DFT results

TlNF (P21/c) was studied in r2SCAN+rVV10, where its conduction-band effective mass equals 1.50 m_0.
Within r2SCAN+rVV10, La5IrS4 (I4/m) is found to have an elastic stiffness C11 of 142 GPa, an elastic stiffness C12 of 67.7 GPa, an elastic stiffness C13 of 40.7 GPa, an elastic stiffness C33 of 122 GPa, an elastic stiffness C44 of 27.6 GPa and an elastic stiffness C66 of 33.7 GPa.
Within r2SCAN+U, Ca3Ge3Mo2O12 (Ia-3d) is found to have an O 2p orbital occupancy per atom of 5.1 and a barycentre of the filled part of the O 2p band referenced to the valence band edge Ev of -3.81 eV.
Within r2SCAN+rVV10, C4H16CoN11O3 (C2/c) is found to have a conduction-band density-of-states effective mass of 16 m_0, a NC (300 K) of 1.5e+21 per cm³, an energy difference between the first and second conduction bands of 0.00 eV, a hole effective mass mh* of 7.6 m_0, a valence band DOS mass of 14 m_0 and an effective density of states in the valence band at room temperature of 1.4e+21 per cm³.
Within r²SCAN, Mo2SbSe2 (P21/m) is found to have a reflectivity for light of wavelength 450 nm of 45 %, a reflectivity for light of wavelength 550 nm of 44 %, a reflectivity for light of wavelength 633 nm of 41 % and a reflectivity for light of wavelength 650 nm of 41 %.
Within r²SCAN, Cu3AsS4 (I-42m) is found to have a maximum ρλ over the transport axes of 940 ×10⁻¹⁶ Ω m².
NiPt2 (Cmcm) was studied in r²SCAN, where its formation energy from the elements equals -0.1 eV/atom.
Y2Zn5Al3 (Ibam) was studied in r²SCAN, where its Vzz(Y) equals 3.87 ×10²¹ V/m² and its asymmetry parameter of the electric field gradient at Y equals 0.00.
Within r2SCAN+rVV10, RbPbScCl6 (P-31c) is found to have a NN Sc–Cl separation of 2.50 Å, a NN Pb–Cl separation of 2.88 Å and a NN Rb–Cl separation of 3.22 Å.
Within r²SCAN, YSc2P3 (P-3m1) is found to have a NN Sc–P separation of 2.68 Å and a NN Y–P separation of 2.80 Å.
Na2Sr3CeO6 (C2/m) was studied in r2SCAN shifted to the HSE06 gap, where its RI at 589 nm (along b) equals 1.86, its 589 nm index of refraction with vibration direction approximately normal to (100) equals 1.87 and its refractive index at 589 nm at 4° to the c axis equals 1.91.
Within r²SCAN, BaO6H4 (P1) is found to have an E(VB) − E(VB−1) of 0.05 eV.
Within r²SCAN, RaNiH6 (R-3m) is found to have a mh (∥ ab) of 2.3 m_0 and a hole effective mass along [001] of 0.66 m_0.
Within r²SCAN, VIr2Pt (P4/mmm) is found to have an Im ε_inter at ħω = 3 eV of 29 and an Im ε_inter at ħω = 5 eV of 8.0.
Within r2SCAN+rVV10, Ba12Pd5Cu (C2/m) is found to have a NN Ba–Pd separation of 3.14 Å and a NN Ba–Cu separation of 3.20 Å.
HfNiCuAl (P-3m1) was studied in r²SCAN, where its mean atoms-in-molecules (AIM) basin volume for Hf equals 13.8 Å³, its mean atoms-in-molecules (AIM) basin volume for Ni equals 18.1 Å³, its mean atoms-in-molecules (AIM) basin volume for Cu equals 17.9 Å³ and its mean atoms-in-molecules (AIM) basin volume for Al equals 8.5 Å³.
Pd2PTe2 (P63/mmc) was studied in r2SCAN+rVV10, where its theoretical density equals 7.98 g/cm^3.
ZnSnWO6 (P-31c) was studied in r²SCAN, where its B/G ratio equals 2.26, its compressional wave velocity equals 6.46 km/s, its transverse sound velocity equals 3.41 km/s, its mean sound speed equals 3.81 km/s, its Debye temp. equals 508 K and its minimum lattice thermal conductivity equals 1.5 W/(m K).
Sr3GeO (Pnma) was studied in r2SCAN+rVV10, where its theoretical Eg equals 0.5 eV.
Within r²SCAN, Nb4AuC2 (Cmcm) is found to have an average QTAIM charge of Nb of 1.37 e, an average QTAIM charge of Au of -1.64 e and an average QTAIM charge of C of -1.93 e.
ZrAl4C4 (P-3m1) was studied in r²SCAN, where its N(EF) equals 0.14 per eV per atom.
Within r²SCAN, ScZr4Ti (P-1) is found to have a free-carrier plasma frequency of 2.17 eV, a vF,rms of 2.29 ×10⁵ m/s, a bulk resistivity × electron mean free path of 25.9 ×10⁻¹⁶ Ω m², a minimum plasma energy ħω_p of 2.03 eV, a plasma frequency along the direction where it is highest of 2.33 eV and a ρ0λ along the best axis of 22.6 ×10⁻¹⁶ Ω m².
C2H12Cl2N8O10Sr (P-1) was studied in r2SCAN+rVV10, where its Vzz(Sr) equals 3.82 ×10²¹ V/m², its asymmetry parameter of the electric field gradient at Sr equals 0.69, its modulus of the strontium nuclear quadrupole coupling e²Qq/h equals 28.2 MHz and its highest pure quadrupole resonance frequency of strontium equals 4.51 MHz.
CoPtTe4 (P2/m) was studied in r2SCAN+rVV10 (remark: metallic, and in good metals electrons carry most of the heat), where its B/G ratio equals 1.79, its compressional wave velocity equals 3.32 km/s, its transverse sound velocity equals 1.88 km/s, its mean sound speed equals 2.09 km/s, its Debye temp. equals 216 K and its minimum lattice thermal conductivity equals 0.48 W/(m K).